Crystal & Space group & System & Functional & Calculated minimum direct energy gap [eV] \\
\hline
CsNO$_3$ & Pmmn & (100)-plane biaxial strain: +2%, cell clamped out of plane & r2SCAN0 & 6.344 \\
HfS$_2$ & Pca2$_1$ & - & hybrid DFT (HSE06) & 2.336 \\
LaInTe$_2$ & R3m & +1% axial strain in the [11-20] direction & DFT-PBEsol & 1.214 \\
Ba$_2$CuO$_2$F & R-3m & (0001)-plane biaxial strain: +2% & r2SCAN+D3(BJ)-ATM & 2.428 \\
AlIn$_3$S$_2$Se$_4$ & Cm & constrained to the AlGa$_3$S$_2$Se$_4$ lattice & DFT-PBEsol & 1.152 \\
ordered CdS$_{0.6}$Te$_{0.4}$ & R3m & - & HISS+SOC & 0.664 \\
AsOF & P-1 & - & HSE06+D3 & 5.106 \\
ScAgO$_2$ & P6$_3$/mmc & at p = 4 GPa & hybrid DFT (HSE06) & 4.204 \\